Task: estimate the BEEF-vdW result for the (11-20) face of cesium lanthanum telluride (CsLaTe<sub>2</sub>) [R-3m, rhombohedral] (14.1 Å film).
Answer: electron affinity 2.8 eV

Q: What does GGA-PBEsol give for the (010) face of ordered In<sub>0.5</sub>Al<sub>0.5</sub>S [Ima2, orthorhombic] (9.0 Å film)?
A: The electron affinity is 3.3 eV.

Task: estimate the HSE06 hybrid DFT result for the (101) face of Tl<sub>2</sub>MnCl<sub>2</sub>Br<sub>4</sub> [I4/mmm, tetragonal] (17.1 Å film).
Answer: electron affinity 6.1 eV

Q: What does MGGAC give for a freestanding sheet of ZrS<sub>2</sub>Br<sub>2</sub> [P-1, triclinic] (1 layer)?
A: The electron affinity is 4.7 eV.

Q: What does HISS give for a sheet of In3GaSe3S?
A: The electron affinity is 4.1 eV.

Q: What does DFT-LDA give for the (100) face of ordered Zr<sub>0.75</sub>Ti<sub>0.25</sub>O<sub>2</sub> [Cmmm, orthorhombic] (10.1 Å film)?
A: The electron affinity is 5.2 eV.

Task: estimate the rVV10 result for a freestanding sheet of Pt<sub>3</sub>Se<sub>4</sub>Te<sub>2</sub> [Cm, monoclinic] (2 layers) (remark: doubtful).
Answer: electron affinity 4.4 eV

Task: estimate the mTASK result for the (010) surface of Cd5S3Se2 [Imm2] (10.5 Å film).
Answer: electron affinity 3.1 eV

Q: What does HSE06 hybrid DFT give for the (110) face of yttrium orthoaluminate [Pmc2<sub>1</sub>, orthorhombic] (11.8 Å film)?
A: The electron affinity is 1.8 eV.

Q: What does TASK give for the (010) surface of BaWN3 [C2/m] (5.8 Å film)?
A: The electron affinity is 0.9 eV.

Q: What does HSE06 hybrid DFT give for the (11-20) face of potassium hexafluoroiridate(V) [R-3m, rhombohedral] (7.6 Å film)?
A: The electron affinity is 6.6 eV.

Q: What does r2SCAN meta-GGA give for the (0001) face of silver tin chloride (AgSnCl<sub>3</sub>) [R-3, rhombohedral] (12.0 Å film)?
A: The electron affinity is 3.7 eV.